First-principles data

* Mg3Ir3Si8 in F-43m: r²SCAN average on-site harmonic force constant for magnesium 58 N/m, average on-site harmonic force constant for iridium 287 N/m, average on-site harmonic force constant for silicon 167 N/m
* α-mercurous molybdate, 300 K: r²SCAN+rVV10 median mean free path of heat-carrying phonons 24 nm, median v$_{g}$ of heat-carrying phonons 1.8 km s⁻¹, thermal-conductivity-weighted median phonon lifetime 15 ps